Computed values

Zn7Se4S2Te [Cm] | r²SCAN | mean electron mass: 0.14 electron masses